First-principles data

compound; space group; system; method; remark; formation energy per atom [eV/atom]; observed
HfZrS3Se; Cm; -; LDA; doubtful: it includes the strain energy of another functional's geometry; -1.70; -
Mg4AgAu3; Im-3m; -; LDA; -; -0.55; -
YLuCl6; C2; -; PBE+D3(BJ); -; -2.40; -
hexagonal Zr3Au4Pb2; P-62m; -; SevenNet-l3i5 (machine-learned potential); -; -0.21; -
monoclinic SnSi5Ge6; Pm; -; PET-MAD-S 1.6 (machine-learned potential); -; 0.04; -
GaSe; P63/mmc; -; PBEsol; doubtful: it includes the strain energy of another functional's geometry; -0.36; GaSe (phase not stated): formation enthalpy = -38 kcal/mol, or -0.824 eV/atom (298 K)
SiO2; Pna21; -; LDA; doubtful: it includes the strain energy of another functional's geometry; -2.98; SiO2 (phase not stated): formation enthalpy = -217.7 kcal/mol (298 K, crystalline)
beta-Ga2Se3; -; -; PBE; -; -0.59; Ga2Se3 (cubic, F-43m): formation enthalpy = -408.8 kJ/mol (298 K)
triclinic ordered Si1.25Ge1.75N4; P1; -; PBE; doubtful; -0.48; -
SnGeBi3SbSe8; -; nanosheet; PBEsol; -; -0.30; -
InGaSe2; R3m; -; PET-OMat-S+D3(BJ) (machine-learned potential); -; -0.50; -
trigonal Sr3Si6N2O12; P-3; -; MACE-MPA-0+D3(BJ) (machine-learned potential); -; -2.89; -
monoclinic Ta3Ti2C5; C2/m; -; PET-OMAD-S (machine-learned potential); -; -0.86; -
NbP; I41md; -; PBE; doubtful: it includes the strain energy of another functional's geometry; -1.01; -
orthorhombic ordered Hf0.5Zr0.5SiSe0.5S0.5; Imm2; -; PBE; doubtful: it includes the strain energy of another functional's geometry; -1.10; -
monoclinic ordered Al0.75Ga0.25Te0.375Se0.625; Pm; -; LDA; doubtful: it includes the strain energy of another functional's geometry; -0.49; -
tetragonal NiCu2; I4/mmm; -; SevenNet-l3i5 (machine-learned potential); -; -0.01; -
CoPdSi2; P21; -; LDA; doubtful: it includes the strain energy of another functional's geometry; -0.53; -
trigonal Hf2TaC3; P-3m1; -; SevenNet-l3i5 (machine-learned potential); -; -0.92; -
rhombohedral Hf2TiSe6; R-3; -; optB86b-vdW; doubtful: it includes the strain energy of another functional's geometry; -1.27; -
monoclinic Sb3GaSe4Te2; Cm; nanosheet, number of layers: 1; PET-MAD-S 1.6 (machine-learned potential); doubtful: it includes the strain energy of another functional's geometry; -0.24; -
wurtzite ZnO; P63mc; -; PBEsol; -; -1.47; formation enthalpy = -348.28 kJ/mol (zincite, 298 K)
tetragonal ScPd5I2; I4/mmm; -; PET-OMAD-S (machine-learned potential); doubtful: it includes the strain energy of another functional's geometry; -0.58; -
monoclinic ordered RbBSe0.5S2.5; P2_1; -; LDA; -; -0.84; -